Formula & Symmetry & Case & Method & Remark & Result \\
\hline
ZrHfO$_4$ & Pc & O$_{i}$, spin magnetic moments of 0 and 1 μB in charge states +2 and +1, respectively, metastable in charge state +1 & HISS & one charge is never the lowest (negative U); this method missed its lab check & transition level above valence band (+2/+1) 2.12 eV; transition level below conduction band (+2/+1) 4.38 eV \\
monoclinic Ga$_2$O$_3$ & - & (Va$_{O}$ + Ti$_{Ga}$) complex, Ga site: 6-fold O coordination, mean distance 2.00 Å, O site: 4-fold Ga coordination, mean distance 2.01 Å, net moment 0 μB (q = +3) and 1 μB (q = +2) & r2SCAN meta-GGA & one charge is never the lowest (negative U); the pair isn't bound at some charges; such values missed their lab check & relaxation energy (charge +3, from the geometry of charge +2) 0.95 eV; Huang Rhys factor (charge +3, from the geometry of charge +2) 18; effective phonon energy (charge +3, along the +3/+2 configuration coordinate) 48 meV; effective phonon energy (charge +2, along the +3/+2 configuration coordinate) 43 meV \\
reaction Ru(CH3)Cp(CO)2* → Ru(CH2)Cp(CO)2* + H* on Ru(0001) precovered with 6.3 CH3 per nm² & - & surface cell area 1.59 nm² & RPBE//rev-vdW-DF2 & the barrier may be too high, as the path starts above the reactants' lowest state; the layer rearranges into a higher form than its reference, and a lower one may exist; the search may have missed a lower arrangement of the layer & energy of the transition state less that on the clean surface, both relative to the gas 2.31 eV \\
diamond-cubic Ge & Fd-3m & As on Ge's site next to C on Ge's site, net spin 0 μB at charge +1 and 1 μB at charge 0 & r2SCAN meta-GGA & a lower electronic state was found; the pair isn't bound at some charges; such values missed their lab check & relaxation energy (charge +1, from the geometry of charge 0) 0.48 eV; Huang Rhys factor (charge +1, from the geometry of charge 0) 20; effective phonon energy (charge +1, along the +1/0 configuration coordinate) 25 meV; effective phonon energy (charge 0, along the +1/0 configuration coordinate) 13 meV \\
substrate-free Hf$_{0.5}$Zr$_{0.5}$O$_2$ film 6 cation layers thick, cut parallel to the (111) plane of the monoclinic P21/c crystal & - & Hf and Zr in alternate planes, bare, doped with 1 Ti for Hf per 49 Å² cell, dopants in the outermost cation layer & one-shot HSE06 on r2SCAN+rVV10 orbitals and geometries & not checked against measurements; the k-mesh can miss a band edge & ionisation energy (face near the dopants) 8.16 eV; ionisation energy (far face) 7.93 eV; electron affinity (face near the dopants) 2.74 eV; electron affinity (far face) 2.51 eV; calculated band gap (counting any surface states) 5.4 eV \\
(101) surface of α-cristobalite SiO$_2$ with 4.9 Q³ silanols/nm² & - & band of the bend of OH bonded to Si (the lower in wavenumber of 2 such; one mode per cell) at the reacting site after the step O-HfCl3* + iPrOH → O-HfCl2(OiPr)* + HCl (earlier: HfCl4 binds at O-H and loses Cl as HCl), cell area 1.6 nm² & r2SCAN+rVV10 & the product may have lower forms & share of the named motion in the band 69 % \\
cyclo[CH(SiCl$_3$)CHCHCHCH]* on Si/Ti-terminated Ti$_5$Si$_3$(0001) & - & - & rev-vdW-DF2 & this method missed its lab check on binding energies; the program warned about an electronic state & harmonic free energy of adsorption at 10 Pa (200 °C) -0.87 eV; harmonic free energy of adsorption at 10 Pa (300 °C) -0.57 eV; harmonic free energy of adsorption at 10 Pa (400 °C) -0.27 eV \\
bare (110)-oriented tungsten surface & - & B atom (in BCl2; bonded to 2 Cl, and to 3 W of the surface) of the adsorbed product of the step BCl3 → BCl2* + Cl*, surface coverage 0.88 nm⁻² & r2SCAN+rVV10 & the product may have lower forms & shortest bond length B-Cl 1.86 Å; longest bond length B-Cl 1.93 Å; shortest bond length B-W (to the surface) 2.19 Å; longest bond length B-W (to the surface) 2.49 Å; height above the adsorbate-free surface's top heavy atom 1.6 Å \\
bare (111)-oriented rhodium surface & - & surface Rh atom (bonded to 9 Rh, and to Cl and Ti of the adsorbate; 0.1 Å above the adsorbate-free surface's top heavy atom; one of 2 alike) beside the adsorbed product of the step TiCl3* → TiCl2* + Cl* (earlier: TiCl4 dissociates at its bond to Cl), surface coverage 1.01 nm⁻² & r2SCAN+rVV10 & the product may have lower forms & shortest bond length Rh-Rh 2.64 Å; longest bond length Rh-Rh 2.74 Å; bond length Rh-Cl (to the adsorbate) 2.53 Å; bond length Rh-Ti (to the adsorbate) 2.97 Å \\
single layer of NbOI$_2$-type NbOI$_2$ & - & subjected to +4% biaxial strain, after structural optimization of a polar input geometry & DFT (PBEsol) & not checked against measurements & 2D stress along the metal-oxygen chain axis (positive if tensile) 2.72 N/m; 2D stress along the halogen-bridged axis (positive if tensile) 2.53 N/m \\
amorphous indium gallium zinc oxide with an atomic ratio of In:Ga:Zn = 4:2:3 & - & O atom (bonded to 3 In and 1 Zn; 2.92 Å from the defect) at an O vacancy (charge +2; the missing O was bonded to 4 In; nearest metals In at 2.3 Å, In at 2.5 Å, In at 2.6 Å, Zn at 3.2 Å and In at 3.4 Å) & HSE06 on r2SCAN geometries & such values missed their lab check; a learned potential made the glass & quadrupole coupling C_Q of ¹⁷O 2.01 MHz \\
fluorinated anatase TiO$_2$ (101) slab with 10.3 F atoms per square nanometre & - & reaction Ti* + F* + HNMe2(g) → Ti(NMe2)* + HF(g) at a top Ti atom (originally bonded to 4 O and 2 F), 1.16 nm² surface cell & RPBE//r2SCAN+rVV10 & not checked against measurements & reaction energy of the ligand's uptake 0.81 eV \\